Computed values

HSE06 predicts that RbTaO3 (Pm-3m) (on the lattice of KTaO3) has a computed band-gap energy of 3.4 eV.
HSE06 predicts that HfCuAl (P-6m2) has a computed band-gap energy of 0.0 eV.
GW (G0W0 from HSE06) gives Nowotny–Juza LiMgAs a computed band-gap energy of 2.3 eV.
HSE06 gives CdHg3Se2Te2 (Cmm2) a computed band-gap energy of 0.2 eV.
MGGAC predicts that Cs$_{2}$PtF$_{4}$Cl$_{2}$ (I4/mmm, No. 139) ([001] axis strained uniaxially by +1%) has a computed band-gap energy of 2.9 eV.
r²SCAN+D4 predicts that ordered Mg$_{0.5}$Cd$_{0.25}$Zn$_{0.25}$Se (R3m, No. 160) has a computed band-gap energy of 1.9 eV.
r²SCAN+D3(BJ) gives TiPtTe4 (P-3m1) a computed band-gap energy of 0.0 eV.
HSE06 predicts that ordered Mg$_{0.5}$Zn$_{0.5}$Se$_{0.25}$Te$_{0.75}$ (P$\bar{4}$m2, No. 115) has a computed band-gap energy of 2.5 eV.
HSE06 gives 2H-YCuO$_{2}$ (P6$_{3}$/mmc, No. 194) a computed band-gap energy of 3.9 eV. In experiments on YCuO2 (phase not stated), the optical gap is 3.5 eV.
HSE12s gives NaBeSb (P6$_{3}$/mmc, No. 194) a computed band-gap energy of 1.5 eV.
HSEsol predicts that Y$_{3}$Au$_{2}$In (P4/mmm, No. 123) has a computed band-gap energy of 0.0 eV.
PBEsol0 gives ZnBiI (Cmcm) (-1.6% uniaxial strain along [001]) (remark: doubtful) a computed band-gap energy of 1.2 eV.
r2SCAN predicts that Ba$_{2}$Li$_{3}$Ge (R$\bar{3}$m, No. 166) (lattice fixed to that of Ba$_{2}$Mg$_{3}$Ge) has a computed band-gap energy of 0.0 eV.
mTASK gives wurtzite MgSe (P63mc) (+0.75% uniaxial strain along [11-20]) a computed band-gap energy of 5.8 eV. Experiment gives unstrained MgSe (zinc blende, F-43m) a band gap of 4.05 eV (300 K).
PBEsol+SOC predicts that HfWZn$_{4}$ (F$\bar{4}$3m, No. 216) has a computed band-gap energy of 0.0 eV.
M06-2X predicts that Ba$_{4}$Hf$_{3}$SnO$_{12}$ (P4/mmm, No. 123) has a computed band-gap energy of 8.3 eV.